DFT results

W_Rh defect 0.2 Å beneath the Al/Rh-terminated (110) surface of RhAl | rev-vdW-DF2 | z(W) − z(top atoms of clean surface) 0.01 Å | shift of W from its lattice site 0.20 Å | distance between W and the closest Al atom 2.65 Å | distance between W and the closest Rh atom 2.89 Å | net Bader charge of W -1.20 e | maximum host-atom displacement Δr_max 0.10 Å
one W-for-Si substitution 3.1 Å deep in C54-type TiSi2(111) with Si termination, shortest axis a, longest axis c | rev-vdW-DF2 (remark: the clean surface is partly reconstructed) | z(W) − z(top atoms of clean surface) -2.98 Å | shift of W from its lattice site 0.23 Å | distance between W and the closest Ti atom 2.61 Å | distance between W and the closest Si atom 2.62 Å | net Bader charge of W -0.25 e | maximum host-atom displacement Δr_max 0.20 Å
single tungsten solute atom on a substitutional site 3.0 Å below the (10-10) surface of ruthenium | rev-vdW-DF2 | z(W) − z(top atoms of clean surface) -2.99 Å | shift of W from its lattice site 0.02 Å | distance between W and the closest Ru atom 2.65 Å | net Bader charge of W 0.85 e | maximum host-atom displacement Δr_max 0.03 Å
substitutional W at a lattice site 2.3 Å below the stepped Mo(321) surface | rev-vdW-DF2 | z(W) − z(top atoms of clean surface) -2.33 Å | shift of W from its lattice site 0.00 Å | distance between W and the closest Mo atom 2.56 Å | net Bader charge of W 0.01 e | maximum host-atom displacement Δr_max 0.03 Å
one W atom filling a single Ni vacancy 0.3 Å beneath the Ni/Si-terminated (111) facet of NiSi, b < a < c setting, W relaxes off-site | rev-vdW-DF2 | z(W) − z(top atoms of clean surface) -0.67 Å | shift of W from its lattice site 1.47 Å | distance between W and the closest Si atom 2.39 Å | distance between W and the closest Ni atom 2.68 Å | net Bader charge of W 0.14 e | maximum host-atom displacement Δr_max 0.99 Å
W substituting for one Al atom at a depth of 2.3 Å in Al-terminated θ-CuAl2(001) | rev-vdW-DF2 | z(W) − z(top atoms of clean surface) -2.33 Å | shift of W from its lattice site 0.21 Å | distance between W and the closest Al atom 2.61 Å | distance between W and the closest Cu atom 2.66 Å | net Bader charge of W -0.93 e | maximum host-atom displacement Δr_max 0.31 Å